{"compound": "SiO2 on Si(111)", "system": "Si vacancy (charge -1; spin moment 1 μB; 0.9 Å into the Si from the interface; nearest its centre are Si at 1.3 Å, Si at 1.9 Å and O at 1.9 Å) in a stack", "method": "PBEsol on HSE06 geometries", "remark": "atoms' shifts narrowly missed their lab check; one small model of the interface; the carrier is trapped on other atoms nearby", "defect-induced Si 2p BE shift in the initial-state approximation (one atom, 1.3 Å from the defect center) [eV]": 0.11, "defect-induced Si 2p BE shift in the initial-state approximation (one atom, 1.9 Å from the defect center) [eV]": -0.09, "defect-induced O 1s BE shift in the initial-state approximation (one atom, 1.9 Å from the defect center) [eV]": -0.36, "defect-induced Si 2p BE shift in the initial-state approximation (one atom, 2.2 Å from the defect center) [eV]": -0.17, "defect-induced Si 2p BE shift in the initial-state approximation (one atom, 2.4 Å from the defect center) [eV]": -0.33, "defect-induced O 1s BE shift in the initial-state approximation (one atom, 3.0 Å from the defect center) [eV]": -0.28}